DFT results

According to GGA-PBE, ScSr2VO6 in P4/mmm, no. 123 (at p = 4 GPa) has a density of states within about 0.2 eV of the Fermi level of 0.124 states/eV per atom.

According to WC, a 2D sheet of VSnSe4 (uniaxial strain of +1% in the sheet plane, transverse to the shortest primitive vector) has a density of states within about 0.2 eV of the Fermi level of 0.462 states/eV per atom.

According to DFT-LDA, HfTi2Fe in P4/mmm has a density of states within about 0.2 eV of the Fermi level of 1.070 states/eV per atom and a mean Fermi velocity of 2.999 10⁵ m/s.

According to GGA-PBEsol, hexagonal close-packed iridium has a density of states within about 0.2 eV of the Fermi level of 1.140 states/eV per atom.

According to GGA-PBEsol, ordered ZrTa0.5Nb0.5Si2 in P2/m, no. 10 (under biaxial strain of -2% in the (100) plane) has a density of states within about 0.2 eV of the Fermi level of 0.541 states/eV per atom, an energy relative to the unstrained cell of 5.215 meV/atom and a mean in-plane stress, positive in tension of -2.563 GPa.

At the revPBE level, AuZn2 in I4/mmm, no. 139 (+2.25% axial strain in the [110] direction) shows a density of states within about 0.2 eV of the Fermi level of 0.267 states/eV per atom and a mean Fermi velocity of 11.92 10⁵ m/s.

According to GGA-PBEsol, FeNiB2 in P21/m has a density of states within about 0.2 eV of the Fermi level of 0.387 states/eV per atom.

According to GGA-PBEsol, Pb2BiTaO6 in P4/mmm, no. 123 has a density of states within about 0.2 eV of the Fermi level of 0.202 states/eV per atom.

At the PBE+D3(BJ) level, monoclinic tantalum ditelluride in C2/m, no. 12 (-1% axial strain in the [100] direction) shows a density of states within about 0.2 eV of the Fermi level of 0.357 states/eV per atom, an energy relative to the unstrained cell of 0.512 meV/atom and a uniaxial stress, positive in tension of -0.622 GPa.

According to GGA-PBE, BaZrIn6 in P4/mmm, no. 123 has a density of states within about 0.2 eV of the Fermi level of 0.487 states/eV per atom.

According to GGA-PBEsol, LiCu2P2 in I4/mmm, no. 139 (-1.2% axial strain in the [001] direction) has a density of states within about 0.2 eV of the Fermi level of 0.200 states/eV per atom.

At the GGA-PBE level, FeAg in R-3m, no. 166 shows a density of states within about 0.2 eV of the Fermi level of 0.932 states/eV per atom, a mean Fermi velocity of 3.778 10⁵ m/s, a spin polarisation near the Fermi level of -68.86 % and a largest spin moment on one atom of 2.857 μB.

At the GGA-PBE level, AlAg in Pm-3m, no. 221 shows a density of states within about 0.2 eV of the Fermi level of 0.443 states/eV per atom and a mean Fermi velocity of 9.149 10⁵ m/s.

According to GGA-PBEsol, Zr3Mo2N5 in R-3m, no. 166 (under biaxial strain of -1.5% in the (0001) plane) has a density of states within about 0.2 eV of the Fermi level of 0.459 states/eV per atom, an energy relative to the unstrained cell of 6.760 meV/atom and a mean in-plane stress, positive in tension of -6.446 GPa.

According to r2SCAN meta-GGA, CuCoAl in Pmmm, no. 47 (same cell size and shape as CuRhAl) has a density of states within about 0.2 eV of the Fermi level of 0.502 states/eV per atom, a mean Fermi velocity of 4.692 10⁵ m/s, a spin polarisation near the Fermi level of -22.77 % and a largest spin moment on one atom of 0.698 μB.

According to WC, AgWO3 in Pm-3m, no. 221 has a density of states within about 0.2 eV of the Fermi level of 0.225 states/eV per atom.

At the GGA-PBEsol level, Mn2STe in R-3m (+2.4% uniaxial strain along [0001]) (remark: doubtful) shows a density of states within about 0.2 eV of the Fermi level of 0.288 states/eV per atom.

According to DFT-LDA, RhPt2Ni in P3m1, no. 156 (same cell size and shape as CoPt2Ni) has a density of states within about 0.2 eV of the Fermi level of 1.795 states/eV per atom, a mean Fermi velocity of 2.698 10⁵ m/s, a spin polarisation near the Fermi level of -15.59 % and a largest spin moment on one atom of 0.741 μB.

According to DFT-LDA, ordered MnGa0.5Al0.5Sn in P4mm, no. 99 (remark: doubtful: the result may owe much to the strain of another method's geometry) has a density of states within about 0.2 eV of the Fermi level of 0.623 states/eV per atom, a spin polarisation near the Fermi level of 8.11 % and a largest spin moment on one atom of 2.348 μB.

According to revTPSS, Ta2CSi in R-3m, no. 166 has a density of states within about 0.2 eV of the Fermi level of 0.649 states/eV per atom and a mean Fermi velocity of 5.240 10⁵ m/s.

At the r2SCAN meta-GGA level, ordered Sn0.25Ge0.125Si0.625 in P3m1, no. 156 shows a density of states within about 0.2 eV of the Fermi level of 0.179 states/eV per atom.

At the r²SCAN+rVV10 level, Cu3Ag3Sn2 in Pmm2 shows a density of states within about 0.2 eV of the Fermi level of 0.256 states/eV per atom.

According to r2SCAN meta-GGA, BFO in R3m, no. 160 (at p = 12 GPa) has a density of states within about 0.2 eV of the Fermi level of 0.411 states/eV per atom and a spin polarisation near the Fermi level of -53.30 %.

At the GGA-PBEsol level, AgNiAsCl in R3m, no. 160 (under biaxial strain of +1.6% in the (0001) plane) shows a density of states within about 0.2 eV of the Fermi level of 0.595 states/eV per atom, a mean Fermi velocity of 3.367 10⁵ m/s, an energy relative to the unstrained cell of 2.386 meV/atom and a mean in-plane stress, positive in tension of 1.169 GPa.

At the GGA-PBEsol level, BiCrO3 in P4mm (at 6 GPa) (remark: doubtful) shows a density of states within about 0.2 eV of the Fermi level of 0.082 states/eV per atom and a spin polarisation near the Fermi level of 80.38 %.

According to DFT-LDA, hafnium mononitride in P63/mmc, no. 194 has a density of states within about 0.2 eV of the Fermi level of 0.263 states/eV per atom and a mean Fermi velocity of 4.980 10⁵ m/s.

At the r2SCAN meta-GGA level, Ta3W2Ru5 in P2/m, no. 10 (under biaxial strain of -2% in the (001) plane) shows a density of states within about 0.2 eV of the Fermi level of 0.606 states/eV per atom.

According to GGA-PBE, delta′-Ti2N in I41/amd (at 7.5 GPa) has a density of states within about 0.2 eV of the Fermi level of 0.425 states/eV per atom.

According to WC, FeB-type TiSi in Pnma (-3.6% uniaxial strain along [010]) has a density of states within about 0.2 eV of the Fermi level of 0.358 states/eV per atom.

According to PBE+SOC, InGaPSb in P3m1 (+1.5% shear strain between [1-100] and [11-20]) has a density of states within about 0.2 eV of the Fermi level of 0.136 states/eV per atom.

At the GGA-PBEsol level, Sn2Al in I4/mmm, no. 139 (-4.5% [110] uniaxial strain, lateral dimensions fixed) shows a density of states within about 0.2 eV of the Fermi level of 0.526 states/eV per atom.

At the WC level, CoCu3AgCd3 in P4mm, no. 99 (remark: not the ground state) shows a density of states within about 0.2 eV of the Fermi level of 0.562 states/eV per atom, a spin polarisation near the Fermi level of -39.02 % and a largest spin moment on one atom of 1.358 μB.